formula; space group; theory; TCW [K]; observed
IrF6; Pnma; r2SCAN+rVV10; -38; IrF6 (phase not stated): Curie-Weiss temperature = -30 K (magnetic susceptibility)
ordered Hf0.5Ti0.5MnIrAl; P-4m2, no. 115; r2SCAN meta-GGA; -760; -
RhCuO3; Cmmm, no. 65; r2SCAN meta-GGA; 86; -
Mn3Rb2Br8; R-3m, no. 166; r2SCAN+U+rVV10; 3.8; -
BiCoSnO5; C2/c; r2SCAN+U; -48; -
VFeFrF6; Imma, no. 74; r2SCAN+U; -54; -
FeCsBr4; Pnma, no. 62; r2SCAN+U+rVV10; -66; -
IrMn2S6; P-1, no. 2; r2SCAN+rVV10; -132; -